Calculated properties

* Pt3Au in Pm-3m, (111) surface, 11.6 Å film: GGA-PBE (remark: doubtful) DOS within ~0.2 eV of EF 1.076 states/eV per atom
* 1T-PtTe₂, neutral antisite Te on the Pt sublattice, 27-atom cell: PBE+D3(BJ) DOS within ~0.4 eV of EF 0.430 states/eV per atom